{"formula": "S₂Ti", "case": "2D sheet", "xc": "PET-MAD-S 1.6 (machine-learned potential)", "lowest zone-center optical phonon frequency (negative if imaginary) [cm-1]": 131.2}
{"formula": "Cd₃Hg₃SSe₅", "sg": "P3m1", "xc": "PET-OMAD-S (machine-learned potential)", "lowest zone-center optical phonon frequency (negative if imaginary) [cm-1]": 15.99}
{"formula": "wurtzite GaN", "xc": "GGA-PBEsol", "lowest zone-center optical phonon frequency (negative if imaginary) [cm-1]": 136.4, "direction-averaged optical dielectric constant": 5.901, "expt.": "electronic permittivity = 5.35"}
{"formula": "cubic perovskite CaMoO₃", "sg": "Pm-3m", "xc": "PET-OMat-S (machine-learned potential)", "lowest zone-center optical phonon frequency (negative if imaginary) [cm-1]": -114.6}
{"formula": "AgNaO", "sg": "P4/nmm", "xc": "MACE-MPA-0 (machine-learned potential)", "lowest zone-center optical phonon frequency (negative if imaginary) [cm-1]": -116.3}
{"formula": "AlN₃Sc₂", "sg": "R3", "xc": "SevenNet-l3i5 (machine-learned potential)", "lowest zone-center optical phonon frequency (negative if imaginary) [cm-1]": 146.2}
{"formula": "cristobalite-type BO₄P", "sg": "I-4", "case": "(001) plane strained biaxially by +0.75%", "xc": "GGA-PBEsol", "lowest zone-center optical phonon frequency (negative if imaginary) [cm-1]": 221.2}
{"formula": "IrCo3GeSi3", "sg": "R3", "xc": "SevenNet-0 (machine-learned potential)", "lowest zone-center optical phonon frequency (negative if imaginary) [cm-1]": 109.8}
{"formula": "Na2Be2O3", "sg": "P21/c", "case": "+2.25% shear strain between [001] and [010]", "xc": "CHGNet 0.3.0 (machine-learned potential)", "lowest zone-center optical phonon frequency (negative if imaginary) [cm-1]": 108.6}
{"formula": "Ga₂SSe", "sg": "P-6m2", "xc": "PET-OMat-S+D3(BJ) (machine-learned potential)", "lowest zone-center optical phonon frequency (negative if imaginary) [cm-1]": 20.44}
{"formula": "L12 Rh₃Ta", "xc": "r²SCAN", "lowest zone-center optical phonon frequency (negative if imaginary) [cm-1]": 126.2}
{"formula": "HfNiSi₄", "sg": "R-3m", "xc": "PET-OMat-S (machine-learned potential)", "lowest zone-center optical phonon frequency (negative if imaginary) [cm-1]": 111.3}
{"formula": "HfS₂", "case": "2D sheet", "xc": "MS2", "lowest zone-center optical phonon frequency (negative if imaginary) [cm-1]": 143.9}
{"formula": "Mg₂O₆SnZr", "sg": "P4/mmm", "xc": "WC", "lowest zone-center optical phonon frequency (negative if imaginary) [cm-1]": -257.5}
{"formula": "hexagonal close-packed Zr", "xc": "r²SCAN", "lowest zone-center optical phonon frequency (negative if imaginary) [cm-1]": 89.20}
{"formula": "CdF2", "case": "sheet, +3.2% uniaxial strain along a shortest lattice vector, other dimensions held", "xc": "r²SCAN", "lowest zone-center optical phonon frequency (negative if imaginary) [cm-1]": 249.0}
{"formula": "Ga₂In₂SSe₃", "sg": "P3m1", "case": "(0001) biaxial strain, ε∥ = +2%, ε⊥ = 0", "xc": "PBE+D3(BJ)", "lowest zone-center optical phonon frequency (negative if imaginary) [cm-1]": 18.03}
{"formula": "tetragonal InLiO₂", "case": "(001) biaxial strain, ε∥ = -3.6%, ε⊥ = 0", "xc": "PBE+D3", "lowest zone-center optical phonon frequency (negative if imaginary) [cm-1]": 106.5}
{"formula": "AgAuTe", "sg": "Cmcm", "xc": "SevenNet-0 (machine-learned potential)", "lowest zone-center optical phonon frequency (negative if imaginary) [cm-1]": 12.01}
{"formula": "B2AsSb", "sg": "P-4m2", "case": "-1% biaxial strain in the (001) plane", "xc": "r²SCAN", "lowest zone-center optical phonon frequency (negative if imaginary) [cm-1]": 160.8}
{"formula": "cubic perovskite KNiF3", "sg": "Pm-3m", "case": "-0.75% biaxial strain in the (001) plane", "xc": "MACE-MPA-0 (machine-learned potential)", "remark": "not the ground state", "lowest zone-center optical phonon frequency (negative if imaginary) [cm-1]": 133.6}
{"formula": "AlInO₃", "sg": "C2/m", "xc": "MACE-MPA-0+D3(BJ) (machine-learned potential)", "lowest zone-center optical phonon frequency (negative if imaginary) [cm-1]": 74.39}
{"formula": "HSi₃", "sg": "P-3m1", "case": "(0001) plane strained biaxially by -1%", "xc": "rev-vdW-DF2", "lowest zone-center optical phonon frequency (negative if imaginary) [cm-1]": 75.04}
{"formula": "As₃PS₁₂Zr₂", "sg": "Pm", "xc": "r²SCAN+D3(BJ)", "lowest zone-center optical phonon frequency (negative if imaginary) [cm-1]": 50.43, "direction-averaged optical dielectric constant": 6.277, "orientationally averaged refractive index in the long-wavelength limit": 2.505}